We ran harmonic transition-state theory on RPBE//rev-vdW-DF2 on the elementary step BBB* + * → B2* + B* on tetragonal MoSi2(112) with Si termination (remark: the saddle has no imaginary mode on a rigid slab; the surface itself rearranges; the barrier may be too low, as DFT didn't follow the whole path) and found that its log₁₀ of the forward rate constant k_f (s⁻¹) at 200 °C is 0.9, its log₁₀ of the forward rate constant k_f (s⁻¹) at 300 °C is 3.0 and its log₁₀ of the forward rate constant k_f (s⁻¹) at 400 °C is 4.4.

When a molybdenum interstitial in AlAs (aluminum arsenide) is calculated with HSE06 (remark: a lower state may be missing; this method missed its lab check on levels), the emission linewidth at room temperature for electron capture by the +1 charge state is 0.25 eV.

When hexagonal La-Cu compound LaCu2 in P6/mmm is calculated with LAK (remark: not checked against measurements), the a-axis ρ₀λ figure of merit in the constant-mean-free-path approximation is 10.1 ×10⁻¹⁶ Ω m², the resistivity–mean free path product for transport along c, constant-λ approximation is 15.7 ×10⁻¹⁶ Ω m² and the direction-averaged ρ₀λ product (constant mean free path approximation) is 11.4 ×10⁻¹⁶ Ω m².

We ran ωB97M-V/SMD//B3LYP-D4 with no outer waters on [Cu(SO4)(H2O)5] in water (octahedral, doublet, ligand bound by 1 sulfuryl O; ligand, in any protonation state: sulfate) and found that its Wiberg bond order from Cu to the ligand's sulfuryl O is 0.24, its WBI_min(Cu–OH2) is 0.07 and its highest WBI among the Cu–H2O bonds is 0.18.